Simulation summary

rev-vdW-DF2 run on atomic Si on the Al-terminated γ-TiAl(110) surface, indices of the four-atom cell, 1.5 Si atoms/nm², most stable site (remark: metastable, as a structure with a displaced host atom lies lower) finished: perpendicular height of silicon measured from the outermost atoms of the clean surface = 1.04 Å, shortest d(Si–Al) = 2.47 Å, shortest d(Si–Ti) = 2.58 Å, Bader net atomic charge Q(Si) = -1.39 e